When Li_Na (site 2 of 2) in Na2AlInSi4O12 (C2) (1 in 4) is calculated with DFT-PBE, the unit cell dimension a is 9.804 Å, the cell length b is 8.917 Å, the length of lattice vector c is 5.381 Å, the average bond length at the dopant site (6 nearest neighbors) is 2.352 Å and the relative change in volume per atom is -0.821 %.
When neutral V_Al (site 3 of 3) in MgAl2 (Cmmm) (36-atom cell, Mg-rich) is calculated with PET-MAD-S 1.6 (machine-learned potential), the defect formation energy is 0.65 eV.
We ran rev-vdW-DF2 on the (0001) surface of α-quartz GeO2 (P3221) (7.7 Å film) and found that its conduction band minimum below the vacuum level is 5.83 eV.
We ran PET-OMat-S+D3(BJ) (machine-learned potential) on TlGaSeTe (P3m1) and found that its volume is 30.1 A^3/atom.